First-principles data

## CuGa3P2Se2 (P-4m2, tetragonal)
r2SCAN meta-GGA results
first-stage gravimetric selenium release capacity: 16.0 %